## diamond cubic elemental silicon (space group Fd$\bar{3}$m, #227), $\mathrm{Va_{Si}}$-$\mathrm{Bi_{Si}}$ complex, charge -1, spin 1, about C3v symmetry, nucleus: Si with 4 Si at 2.36 to 2.37 Å, 2.36 Å from the atom with the most spin, mean of 6 alike
PBEsol on HSE06 geometries results
integrated spin magnetization in the atom's Voronoi volume: 0.037 electrons

## ferroelectric orthorhombic hafnium(IV) oxide, $\mathrm{O_{i}}$-$\mathrm{O_{i}}$ complex, charge -1, spin 1/2, about C1 symmetry, nucleus: Hf with 9 O at 2.03 to 2.85 Å, 2.08 Å from the atom with the most spin
PBEsol on HSE06 geometries results
remark: this charge is never the stable one; the electron may be partly the host's own
integrated spin magnetization in the atom's Voronoi volume: -0.009 electrons

## 4H-carborundum (space group P6$_3$mc, #186), $\mathrm{F_{i}}$-$\mathrm{Al_{Si}}$ complex, 4H polytype, charge -1, spin 1/2, on the hexagonal site of Si, about C1 symmetry, nucleus: Si with 4 C at 1.83 to 1.89 Å, 1.83 Å from the atom with the most spin, mean of 2 alike
DD-PBE0 on HSE06 geometries results
remark: this charge is never the stable one
integrated spin magnetization in the atom's Voronoi volume: 0.012 electrons

## HfZrO$_4$ (hafnium zirconate) (space group Pc, #7), $\mathrm{W_{Hf}}$-$\mathrm{La_{Zr}}$ complex, polar orthorhombic phase, Hf and Zr in alternate (001) planes, charge -1, spin 1, about C1 symmetry, nucleus: Hf with 7 O at 2.05 to 2.24 Å, 3.5 Å from the atom with the most spin
r2SCAN on HSE06 geometries results
integrated spin magnetization in the atom's Voronoi volume: 0.004 electrons